## Nb2LiO4 (space group Pnnm)
DFT (r2SCAN) results
density: 5.44 g/cm³
energy above competing phases: 103 meV/atom
cohesive energy: 6.27 eV/atom
states at Fermi level: 0.46 per eV per atom